First-principles data

formula; space group; system; functional; remark; result; experiment
saturated AlN(101̄0) with one Al–NH₂ bond per topmost Al and one N–H bond per topmost N; -; "band of the C-H stretch of CH3 bonded to N (the highest in wavenumber of 3 such; 3 modes per cell) at the reacting site after the step N-H* + Hf(NMe2)4 → N-Hf(NMe2)3* + HNMe2, 0.9 nm² cell"; PBEsol; "not checked against measurements; the product may have lower forms"; per-cell infrared absorption intensity for light polarized normal to the surface 2.1 km/mol; -
orthorhombic ZrSi₂ (zirconium silicide); Cmcm, no. 63; (010) surface plane, outer planes as cut: Si2/Zr/Si/Si at depths of 0.0/2.1/2.9/4.5 Å, axes: 3.7 × 14.8 × 3.7 Å; r²SCAN+rVV10//rev-vdW-DF2; not checked against measurements; work function 5.4 eV; ZrSi2 (Cmcm): work function = 3.8 eV (298 K)
layered hexagonal phase of ZnO with a calcium cation fraction of 50%, constrained to stay flat; -; stress-free, one quasi-random Zn24Ca24O48 cell; LDA; not checked against measurements; relative energy with respect to the wurtzite phase 20.4 meV per formula unit; -
rutile cell of 8 TiO₂ formula units in which 1 Nd and 1 Ta occupy Ti sites; -; lowest arrangement found, stress-free, space group P1, the ideal rutile cell's axes a ≤ b; PBEsol; "not checked against measurements; functionals give different forms of the rutile cell"; "lattice parameter a 4.876 Å; b 4.893 Å; c-axis length 3.042 Å; Vf.u. 35.99 Å³; largest cell-angle deviation Δθ_max from 90° 7.2 degrees"; -
bcc-Nb(110)/fcc-Ir(111) heterostructure; -; listed from the bottom up, matched at 5:6 surface cells, strained by up to 0.6%, each crystal's close-packed rows turned from the last one's by 19°; PBEsol + Landauer transport; "the same calculation in r2SCAN missed its lab check; an idealized interface"; "resistance-area product 0.741 fΩ m²; mean probability of electron backscattering into the lower Nb for incidence from that side 57.9 %; mean electron reflectivity seen from the upper Ir 58.8 %; Landauer conductance per unit area 0.7878 ×10¹⁵ S/m²"; -
an isolated pair of neutral Ag and Ba atoms; -; lowest electronic state found, head-on collision, by centre-of-mass energy; scalar-relativistic MP2; not checked against measurements; "distance of closest approach at 1 eV 2.206 Å; distance of closest approach at 3 eV 2.042 Å; distance of closest approach at 100 eV 1.233 Å; distance of closest approach at 300 eV 0.990 Å; distance of closest approach at 1000 eV 0.731 Å; distance of closest approach at 3000 eV 0.528 Å"; -
amorphous InGaZnO_x (In/Ga/Zn molar ratio 1/3/2); -; O atom (bonded to 3 Ga and 1 Zn at 1.89 to 2.08 Å), defect-free, quenched sample 3; r2SCAN; "such values missed their lab check; a learned potential made the glass"; "NQCC C_Q for ¹⁷O 1.66 MHz; electric field gradient asymmetry parameter 0.55"; -
gaseous AsFBr⁻; -; singlet, anion of: bromofluoroarsenic; ωB97M-V//ωB97X-D3(BJ); a ground state's spin is unsure; ΔE_elec(triplet − singlet) 0.10 eV; -
SiGe (F-43m) with Ga on 1.56% of the Si sites (3.7×10²⁰ cm⁻³); -; ordered alloy, periodic array of neutral dopants, at the undoped r2SCAN lattice, no spin-orbit coupling; r2SCAN; the same calculation in HSE06 missed its lab check; "plasma effective mass of holes (undoped host, rigid bands, same carrier density) 0.298 mₑ; unscreened plasma energy of the undoped host in the rigid-band approximation at the same hole concentration 1.30 eV"; -
gaseous InCl3(OMe2); -; name: trichloro(dimethyl ether)indium; binary-encounter-Bethe (BEB) theory on Hartree-Fock orbitals with an ωB97M-V threshold; not checked against measurements; "⟨σ_ion v⟩ for Maxwellian electrons at kT_e = 2 eV 3.2e-16 m³/s; ⟨σ_ion v⟩ for Maxwellian electrons at kT_e = 3 eV 3.1e-15 m³/s; ⟨σ_ion v⟩ for Maxwellian electrons at kT_e = 5 eV 2.3e-14 m³/s; ⟨σ_ion v⟩ for Maxwellian electrons at kT_e = 10 eV 1.3e-13 m³/s"; -
adsorbate-free Mo(110); -; Si atom (bonded to 2 H and 2 Cl, and to 3 Mo of the surface) of intact adsorbed SiH2Cl2, coverage 0.89 per nm²; RPBE ΔSCF on r²SCAN+rVV10 geometries; "not checked against measurements; at best metastable, as a reacted form is lower"; Si 2p3/2 core-electron binding energy shift (ΔCEBE) from Si attached to 2 H and 2 Cl in an isolated SiH₂Cl₂ molecule after adding the work function of the surface without adsorbate -3.25 eV; -
a free-standing (001) film of 5 cation layers cut from polar orthorhombic (Pca21) ZrO2; -; polar axis c, bare, faces named by its polarization as cut; one-shot HSE06 on r²SCAN+rVV10 orbitals and geometries; "not checked against measurements; the film left that phase as it relaxed, and what it became depends on the search; the k-mesh can miss a band edge"; "ionization potential (IP) on the positive-polarization side 7.74 eV; IP (P⁻ surface) 7.99 eV; EA of the positively polarized surface 2.95 eV; depth of the conduction band minimum below the vacuum level of the negative polar face 3.20 eV; calculated band gap (counting any surface states) 4.8 eV"; -
tetragonal (P42/nmc) Hf0.5Zr0.5O2 with Si on 12.5% of the cation sites; -; stress-free, one quasi-random Hf14Zr14Si4O64 cell; r2SCAN; "not checked against measurements; the tetragonal cell is distorted, and is tetragonal only on average; the cell is held, and may deform if free"; direction-averaged optical permittivity 4.65; -
the gas-phase dissociative electron attachment e⁻ + GeHMe → GeMe⁻ + H; -; -; r²SCAN-D4//ωB97X-D3(BJ); not checked against measurements; 0 K thermochemical limit for the reaction 1.86 eV; -
As substituting for one Sc atom at a depth of 0.2 Å in Al/Sc-terminated Al₃Sc(111); -; As relaxes off the site; rev-vdW-DF2; this method missed its lab check on pure metals; "substitution energy E_sub with AsH₃ gas minus 3/2 H₂ as the As reservoir and solid Sc as the Sc reservoir 0.83 eV; seg. energy (ref. like site at depth 4.9 Å, negative favors this site) -1.26 eV"; -
monoclinic HfO₂; P2₁/c, no. 14; V_O-C_O associate, charge -2, on the O site with 4 Hf at 2.14 to 2.25 Å, atom: C with 4 Hf at 2.08 to 2.15 Å and 1 O at 2.63 Å, part of the defect; r²SCAN ΔSCF; such values missed their lab check; C 1s BE shift due to initial-state effects, relative to the C_i defect at q = +4 -10.75 eV; -